Simulation summary

Within HSE06 hybrid DFT, W$_2$C$_3$ (Cmcm, #63) is found to have a DOS within ~0.4 eV of E$_F$ of 0.249 states/eV per atom.
tantalum nitride (TaN) (P6$_3$/mmc, #194) was studied in HSE06 hybrid DFT, where its DOS within ~0.4 eV of E$_F$ equals 0.120 states/eV per atom.
Mo$_2$FeCoIr$_4$ (Pmmm, #47) (2 + 2 superlattice) was studied in HSE06 hybrid DFT, where its DOS within ~0.4 eV of E$_F$ equals 0.584 states/eV per atom.
CrFeIrPt (Pmm2, #25) (1 + 1 superlattice) was studied in MS2 (remark: not the ground state), where its DOS within ~0.4 eV of E$_F$ equals 0.899 states/eV per atom, its DOS spin polarization near E$_F$ equals 14.04 % and its maximum local spin moment equals 3.113 μ_B.
ordered InAs$_{0.5}$P$_{0.5}$ (P4/mmm, #123) (3 + 3 superlattice) was studied in DFT (PBEsol), where its DOS within ~0.4 eV of E$_F$ equals 0.482 states/eV per atom.
Within HLE17, TiAlB$_4$ (P6/mmm, #191) (2 + 2 superlattice) is found to have a DOS within ~0.4 eV of E$_F$ of 0.231 states/eV per atom.
Within r2SCAN meta-GGA, ZrTiGaC (Pm, #6) (2 + 2 superlattice) is found to have a DOS within ~0.4 eV of E$_F$ of 0.408 states/eV per atom.
Within vdW-DF-cx, AgAuCu2Co2Sn2 (Pmmm) (1 + 1 superlattice) is found to have a DOS within ~0.4 eV of E$_F$ of 0.673 states/eV per atom.
Within TPSS, Sr2HgSn (P4/mmm) is found to have a DOS within ~0.4 eV of E$_F$ of 0.475 states/eV per atom.
Co$_2$CuAl$_3$ (Cmmm, #65) was studied in r2SCAN meta-GGA, where its DOS within ~0.4 eV of E$_F$ equals 0.501 states/eV per atom.
Within HSE06+D3(BJ), 1T-niobium diselenide is found to have a DOS within ~0.4 eV of E$_F$ of 0.433 states/eV per atom.
SrIrRhB$_2$ (P2/c, #13) (2 + 2 superlattice) was studied in BLYP, where its DOS within ~0.4 eV of E$_F$ equals 0.217 states/eV per atom.
Within HSE06 hybrid DFT, PtMg$_3$ (Pm$\bar{3}$m, #221) is found to have a DOS within ~0.4 eV of E$_F$ of 0.286 states/eV per atom and a highest zone-center phonon frequency of the computed cell of 336.8 cm-1.
YPdAsP (P4/nmm, #129) was studied in PBEsol+SOC, where its DOS within ~0.4 eV of E$_F$ equals 0.662 states/eV per atom.
Cd$_4$Ag (I4/m, #87) was studied in DFT (PBEsol), where its DOS within ~0.4 eV of E$_F$ equals 0.325 states/eV per atom.
ordered Ta$_{0.5}$Nb$_{0.5}$Pd$_3$ (Pmm2, #25) (1 + 1 superlattice) was studied in DFT (PBEsol), where its DOS within ~0.4 eV of E$_F$ equals 0.551 states/eV per atom.
Within r2SCAN meta-GGA, Pd$_2$AlCu (Pmma, #51) (2 + 2 superlattice) is found to have a DOS within ~0.4 eV of E$_F$ of 0.265 states/eV per atom.
C15 NbCo2 (Fd-3m) was studied in OFR2, where its DOS within ~0.4 eV of E$_F$ equals 1.521 states/eV per atom.
ordered TiMoGe$_{0.5}$Si$_{0.5}$ (P4mm, #99) was studied in r2SCAN+rVV10, where its DOS within ~0.4 eV of E$_F$ equals 0.799 states/eV per atom.
W4RuRhAg2 (Pmma) (2 + 2 superlattice) was studied in r2SCAN meta-GGA, where its DOS within ~0.4 eV of E$_F$ equals 0.696 states/eV per atom.
Within HSE06 hybrid DFT, CoNiSi$_2$ (Pmm2, #25) (3 + 3 superlattice) is found to have a DOS within ~0.4 eV of E$_F$ of 0.142 states/eV per atom, a DOS spin polarization near E$_F$ of -15.35 % and a maximum local spin moment of 0.803 μ_B.
Nb$_5$V$_5$Pd$_2$ (Pmmm, #47) (1 + 1 superlattice) was studied in SCAN, where its DOS within ~0.4 eV of E$_F$ equals 1.117 states/eV per atom.
Ce2IrPtSi2 (Imm2) (1 + 1 superlattice) was studied in r2SCAN meta-GGA, where its DOS within ~0.4 eV of E$_F$ equals 2.270 states/eV per atom.
NbMoB$_4$ (P6/mmm, #191) (1 + 1 superlattice) was studied in mTASK, where its DOS within ~0.4 eV of E$_F$ equals 0.343 states/eV per atom.
VCrB$_2$ (Amm2, #38) (1 + 1 superlattice) was studied in DFT-LDA, where its DOS within ~0.4 eV of E$_F$ equals 0.549 states/eV per atom.
Within PBEsol+D3, AgF2 (Immm) is found to have a DOS within ~0.4 eV of E$_F$ of 0.681 states/eV per atom.
CdZr$_3$ (I4/mmm, #139) was studied in HSE06 hybrid DFT, where its DOS within ~0.4 eV of E$_F$ equals 0.732 states/eV per atom.
Hf2ZrSnS7Te (Pm) (2 + 2 superlattice) was studied in rev-vdW-DF2, where its DOS within ~0.4 eV of E$_F$ equals 0.125 states/eV per atom.
Zr$_2$WSiGe (P2/m, #10) (4 + 4 superlattice) was studied in DFT (PBEsol), where its DOS within ~0.4 eV of E$_F$ equals 0.366 states/eV per atom.
ordered Hf$_{0.5}$Ti$_{0.5}$Br$_{1.5}$Cl$_{1.5}$ (P31m, #157) (3 + 3 superlattice) was studied in r2SCAN+D3(BJ), where its DOS within ~0.4 eV of E$_F$ equals 0.415 states/eV per atom.
Hf2As (I4/mmm) was studied in MS1, where its DOS within ~0.4 eV of E$_F$ equals 0.530 states/eV per atom.
PdAg$_2$Au$_2$ (Pmmm, #47) (1 + 1 superlattice) was studied in optB86b-vdW, where its DOS within ~0.4 eV of E$_F$ equals 0.320 states/eV per atom.